* Zr2NiCu [P21/m], (001) surface, 5.9 Å film: HSE vacuum work function 3.04 eV
* NbRh (110) surface [P2_1/m, No. 11], 9.5 Å thin film: HSE (remark: doubtful: it includes the strain energy of another functional's geometry) surface formation energy 2.38 J/m2
* BeZn2SeTe2 (11-20) surface [P3m1, No. 156], 4.1 Å thin film: HSE calculated bandgap 3.60 eV
* WNiP [P31m, No. 157]: WC density of electronic states g(E) within roughly 0.4 eV on either side of the Fermi level 0.589 states/eV per atom
* UAu2 [P6/mmm], (10-10) surface, 4.1 Å film: rVV10 (remark: not the ground state; doubtful: it includes the strain energy of another functional's geometry) surface formation energy 1.39 J/m2
* ScAuAl [P-62c], Zn substituting for Au (next to 6 Al and 3 Sc), 1 in 12: PET-OMAD-S (machine-learned potential) energy of substitution 1.08 eV
* La2Si2O7 [P1, No. 1], point defect Cl_O (site 11 of 14), 1-in-28 replacement: r²SCAN energy of substitution 5.81 eV
* V8Ru [I4/mmm, No. 139]: r²SCAN+SOC volume 13.2 A^3/atom